Calculations on Nb3Ir in Pm-3n with SCAN (remark: doubtful: it includes the strain energy of another functional's geometry) yield an energy of formation of -0.57 eV/atom.

With r2SCAN+D3(BJ), we obtain for a sheet of BiSbSeTe2 (bilayer, 180° twist, Te on top of Se) (remark: doubtful) an electron affinity of 4.34 eV.

With r²SCAN, we obtain for chalcopyrite MgGeAs2 an energy of formation of -0.37 eV/atom.

With PBE+D3(BJ), we obtain for BeBrCl in No. 50 (2/2 superlattice) a mean electron mass of 0.48 m_e.

Calculations on Sn2NiCoCu4 in No. 12 (2/2 superlattice) with SevenNet-0 (machine-learned potential) yield a bulk modulus of 131 GPa.

With DFT-LDA, we obtain for a sheet of WS2 an ionization energy of 5.93 eV.

With r²SCAN, we obtain for Ag in No. 225 (remark: doubtful) a density of states within about 0.4 eV of the Fermi level of 0.261 states/eV per atom.

Calculations on ZrHfSiGeO8 in No. 82 (1/1 superlattice) with GGA-PBEsol yield an energy of formation of -2.97 eV/atom.

With MS2, we obtain for Cd2SiGeN4 in P3m1 (1 + 1 superlattice) a calculated band gap of 0.00 eV.

Calculations on a sheet of GeSc2Se2Te2 (two layers, turned 180°, Se over Se) with rev-vdW-DF2 (remark: doubtful) yield an ionization energy of 5.38 eV.

With r²SCAN, we obtain for Al4NiRhCu2 in No. 25 a volume of 12.7 Å³/atom.

With MACE-MPA-0 (machine-learned potential), we obtain for Ni3Co3MoW in No. 187 (1/1 superlattice) a bulk modulus of 244 GPa.

Calculations on Ga2Al2P3As in No. 6 (2/2 superlattice) with GGA-PBE yield a volume of 21.5 Å³/atom.

Calculations on ordered CdS0.75Se0.25 in No. 38 with GGA-PBE yield a lattice constant a of 4.242 Å, a lattice constant b of 8.487 Å, a lattice constant c of 12.00 Å, a density of 4.805 g/cm³, a mean distance to the nearest neighbour of 2.582 Å and a mean distance from Cd to its 4 nearest neighbours of 2.598 Å.

With r²SCAN, we obtain for wurtzite MgSe a mean electron mass of 0.22 m_e.

Calculations on a sheet of In2S3 (bilayer, one layer rotated by 180°, S directly above S) with HSEsol yield a calculated smallest direct gap of 1.745 eV.